Simulation summary

Q: What does PBEsol give for the tetragonal cesium superoxide (001) surface (I4/mmm, tetragonal) (14.3 Å thick film)?
A: The density of states within about 0.2 eV of the Fermi energy is 2.172 states/eV per atom.

Q: What does LDA give for Sb substituting for Sn (site 6 of 6) in Sn3Ge5 (Pm) (8.33% Sb)?
A: The density of states within about 0.4 eV of the Fermi energy is 0.169 states/eV per atom.

Task: estimate the PBEsol result for the tetragonal barium peroxide (001) surface (I4/mmm, tetragonal) (16.9 Å thick film).
Answer: EA 2.3 eV

Task: estimate the PBE0+D3(BJ)-ATM result for a (110) film of CsCl (about 14 Å thick, with F for the outermost Cl).
Answer: valence band maximum below the vacuum level 5.6 eV